Computed values

[DFT (r2SCAN)] Y6Pt7Ag [R-3, no. 148], (41-50) face: vacuum work function = 3.38 eV
[DFT (r2SCAN)] Cu2NiGe [Pmmn, no. 59], (001) face, no spin: vacuum work function = 4.64 eV
[DFT (r2SCAN)] Co2FeSi [Fm-3m], (211) surface: vacuum work function = 4.31 eV
[DFT (r2SCAN)] Np4Zr5C5N4 [I4/mmm, no. 139], (001) face: vacuum work function = 2.71 eV